DFT results

When CsK2Bi [Fm-3m] (start: HSE06) is calculated with GW (G₀W₀@HSE06), the calculated energy band gap is 1.57 eV.